{"compound": "TlVOF₄", "space_group": "P4, No. 75", "method": "at 0 K, r2SCAN", "largest clamped Pockels coefficient r [pm/V]": 4.10, "largest clamped n³r [pm/V]": 20.7, "clamped n³r over the permittivity along the field in the best direction [pm/V]": 1.60}
{"compound": "K₂NbO₃(OH)", "space_group": "P2₁, No. 4", "method": "at 0 K, r2SCAN", "largest clamped Pockels coefficient r [pm/V]": 27.72, "largest clamped n³r over the permittivity along the field [pm/V]": 3.34, "clamped n³r in the best direction [pm/V]": 223.8}
{"compound": "tetragonal lithium metaborate", "method": "at 0 K, r2SCAN", "largest clamped Pockels coefficient r [pm/V]": 1.04, "clamped n³r in the best direction [pm/V]": 4.8, "largest clamped n³r over the permittivity along the field [pm/V]": 0.49}
{"compound": "K₂Pb₂O₃", "space_group": "I2₁3, No. 199", "method": "at 0 K, r2SCAN+rVV10", "largest clamped Pockels coefficient r [pm/V]": 0.50, "largest clamped n³r [pm/V]": 5.3, "clamped n³r over the permittivity along the field in the best direction [pm/V]": 0.55}
{"compound": "KAg₂PS₄", "space_group": "I4̄2m, No. 121", "method": "at 0 K, r2SCAN", "largest clamped Pockels coefficient r [pm/V]": 4.93, "largest clamped n³r over the permittivity along the field [pm/V]": 6.56, "clamped n³r in the best direction [pm/V]": 60.5}
{"compound": "TlMoO2F3", "space_group": "P21", "method": "at 0 K, r2SCAN", "largest clamped Pockels coefficient r [pm/V]": 5.48, "largest clamped n³r [pm/V]": 35.0, "clamped n³r over the permittivity along the field in the best direction [pm/V]": 2.41}
{"compound": "RbWB3O8", "space_group": "P1", "method": "at 0 K, r2SCAN", "largest clamped Pockels coefficient r [pm/V]": 24.09, "largest clamped n³r [pm/V]": 107.3, "clamped n³r over the permittivity along the field in the best direction [pm/V]": 13.62}
{"compound": "NaSbP₂Se₆", "space_group": "P2₁, No. 4", "method": "at 0 K, r2SCAN", "largest clamped Pockels coefficient r [pm/V]": 13.63, "largest clamped n³r [pm/V]": 254.0, "largest clamped n³r over the permittivity along the field [pm/V]": 20.46}
{"compound": "Rb2GeF6", "space_group": "P63mc", "method": "at 0 K, r2SCAN", "largest clamped Pockels coefficient r [pm/V]": 0.47, "clamped n³r in the best direction [pm/V]": 1.4, "largest clamped n³r over the permittivity along the field [pm/V]": 0.24}
{"compound": "chalcopyrite lithium gallium selenide", "method": "at 0 K, r2SCAN", "largest clamped Pockels coefficient r [pm/V]": 2.77, "largest clamped n³r [pm/V]": 34.0, "clamped n³r over the permittivity along the field in the best direction [pm/V]": 4.27}
{"compound": "defect chalcopyrite HgAl₂Te₄", "method": "at 0 K, r2SCAN+rVV10", "largest clamped Pockels coefficient r [pm/V]": 7.15, "largest clamped n³r [pm/V]": 169.9, "clamped n³r over the permittivity along the field in the best direction [pm/V]": 14.16}
{"compound": "NaNbSi₂O₇·3H₂O", "space_group": "P1, No. 1", "method": "at 0 K, r2SCAN", "largest clamped Pockels coefficient r [pm/V]": 12.59, "largest clamped n³r [pm/V]": 65.8, "clamped n³r over the permittivity along the field in the best direction [pm/V]": 7.33}
{"compound": "Ca₂GaNbO₆", "space_group": "R3, No. 146", "method": "at 0 K, r2SCAN", "largest clamped Pockels coefficient r [pm/V]": 6.45, "clamped n³r in the best direction [pm/V]": 60.5, "largest clamped n³r over the permittivity along the field [pm/V]": 0.65}
{"compound": "NaZnNb₃O₉", "space_group": "Cc, No. 9", "method": "at 0 K, r2SCAN", "largest clamped Pockels coefficient r [pm/V]": 34.98, "clamped n³r in the best direction [pm/V]": 400.5, "largest clamped n³r over the permittivity along the field [pm/V]": 10.55}
{"compound": "NaSnBr3", "space_group": "R3c", "method": "at 0 K, r2SCAN+rVV10", "largest clamped Pockels coefficient r [pm/V]": 61.77, "largest clamped n³r [pm/V]": 518.3, "clamped n³r over the permittivity along the field in the best direction [pm/V]": 24.65}
{"compound": "Ba3Ga2O5Cl2", "space_group": "I213", "method": "at 0 K, r2SCAN", "largest clamped Pockels coefficient r [pm/V]": 0.39, "clamped n³r in the best direction [pm/V]": 2.2, "largest clamped n³r over the permittivity along the field [pm/V]": 0.16}
{"compound": "K₂TeS₂", "space_group": "Imm2, No. 44", "method": "at 0 K, r2SCAN+rVV10", "largest clamped Pockels coefficient r [pm/V]": 45.35, "largest clamped n³r [pm/V]": 809.7, "clamped n³r over the permittivity along the field in the best direction [pm/V]": 43.98}
{"compound": "BeV₂O₆", "space_group": "C2, No. 5", "method": "at 0 K, r2SCAN", "largest clamped Pockels coefficient r [pm/V]": 2.36, "clamped n³r in the best direction [pm/V]": 15.6, "largest clamped n³r over the permittivity along the field [pm/V]": 1.99}
{"compound": "NaCaAs", "space_group": "P6̄2m, No. 189", "method": "at 0 K, r2SCAN", "largest clamped Pockels coefficient r [pm/V]": 1.00, "clamped n³r in the best direction [pm/V]": 20.9, "largest clamped n³r over the permittivity along the field [pm/V]": 1.20}
{"compound": "NaVWO6", "space_group": "Cc", "method": "at 0 K, r2SCAN", "largest clamped Pockels coefficient r [pm/V]": 23.10, "clamped n³r in the best direction [pm/V]": 230.5, "largest clamped n³r over the permittivity along the field [pm/V]": 8.87}
{"compound": "LiTaOF₄", "space_group": "Pnma, No. 62", "method": "at 0 K, the Pockels tensor", "largest clamped Pockels coefficient r [pm/V]": 0.00, "largest clamped n³r over the permittivity along the field [pm/V]": 0.00, "clamped n³r in the best direction [pm/V]": 0.0}
{"compound": "LiInGeTe4", "space_group": "Pc", "method": "at 0 K, r2SCAN+rVV10", "largest clamped Pockels coefficient r [pm/V]": 13.01, "largest clamped n³r [pm/V]": 346.1, "clamped n³r over the permittivity along the field in the best direction [pm/V]": 29.34}
{"compound": "barium imide (BaNH)", "space_group": "I4mm, No. 107", "method": "at 0 K, PBEsol", "largest clamped Pockels coefficient r [pm/V]": 11.54, "largest clamped n³r [pm/V]": 130.0, "largest clamped n³r over the permittivity along the field [pm/V]": 7.83}
{"compound": "aluminum telluride (Al₂Te₃)", "space_group": "Imm2, No. 44", "method": "at 0 K, r2SCAN", "largest clamped Pockels coefficient r [pm/V]": 4.19, "largest clamped n³r [pm/V]": 74.6, "clamped n³r over the permittivity along the field in the best direction [pm/V]": 7.87}